DFT results

r2SCANh predicts that Ag32Po(SO4)8Te7 [R3] has an average volume per atom of 17 Å^3/atom.